First-principles data

When Ra2LuMoO6 [Fm-3m, No. 225] is calculated with HSE06, the N(E) within ~0.2 eV of E_F is 0.341 states/eV per atom.

We ran optPBE-vdW on Co2Ag2Cu3(001) [C2/m, No. 12] (11.8 Å thick layer) and found that its N(E) within ~0.2 eV of E_F is 0.853 states/eV per atom, its near-E_F spin polarization is -66.05 % and its maximum spin magnetic moment on a single atom is 1.617 μ_B.

When Ni3Ge2 [R-3m, No. 166] is calculated with vdW-DF-cx, the N(E) within ~0.2 eV of E_F is 0.579 states/eV per atom.

We ran r2SCAN on a (10-10)-oriented film of CaPtAl (thickness: approx. 12 Å, indexing: ordered cell) (remark: doubtful) and found that its N(E) within ~0.2 eV of E_F is 0.447 states/eV per atom.

When YScCu [I4mm, No. 107] is calculated with HSE06, the N(E) within ~0.2 eV of E_F is 0.707 states/eV per atom and the average electron speed at the Fermi level is 3.035 10⁵ m/s.

We ran WC on BaHfAu2Ga2(11-20) [P-6m2, No. 187] (6.7 Å thick layer) and found that its N(E) within ~0.2 eV of E_F is 0.497 states/eV per atom.

We ran r²SCAN+SOC on TiNb5(100) [Cmmm, No. 65] (6.9 Å thick layer) and found that its N(E) within ~0.2 eV of E_F is 1.318 states/eV per atom.

When trinickel boride(110) [I-4, No. 82] (11.8 Å thick layer) is calculated with LDA, the N(E) within ~0.2 eV of E_F is 0.798 states/eV per atom.

When BaMgAuZn(11-20) [R3m, No. 160] (9.4 Å thick layer) is calculated with LDA, the N(E) within ~0.2 eV of E_F is 0.670 states/eV per atom.

When MgFe6Ge4(10-11) [R-3m, No. 166] (8.4 Å thick layer) is calculated with PBEsol, the N(E) within ~0.2 eV of E_F is 0.930 states/eV per atom, the near-E_F spin polarization is -37.38 % and the maximum spin magnetic moment on a single atom is 2.034 μ_B.

When Hf3PtAl3Ge2 [P-62m, No. 189] is calculated with r2SCAN, the N(E) within ~0.2 eV of E_F is 0.608 states/eV per atom.

When RuGeSi(001) [P4/nmm, No. 129] (16.1 Å thick layer) is calculated with LDA, the N(E) within ~0.2 eV of E_F is 0.399 states/eV per atom.

When TaRuSi(010) [P21/m, No. 11] (7.4 Å thick layer) is calculated with HSE06, the N(E) within ~0.2 eV of E_F is 0.395 states/eV per atom.

We ran HSEsol on a (101)-oriented film of CrAl4 (t_film ≈ 12 Å, surface ∥ parent {215}_tet, Ga replacing the outermost Al) and found that its N(E) within ~0.2 eV of E_F is 0.368 states/eV per atom, its near-E_F spin polarization is -25.22 % and its maximum spin magnetic moment on a single atom is 3.502 μ_B.

When the (100) surface of Ca2MgNi2 [Immm] (10.3 Å film) is calculated with r2SCAN (remark: doubtful), the N(E) within ~0.2 eV of E_F is 0.473 states/eV per atom.

We ran r2SCAN on Ti2Pt2In [P4/mbm, No. 127] and found that its N(E) within ~0.2 eV of E_F is 0.571 states/eV per atom.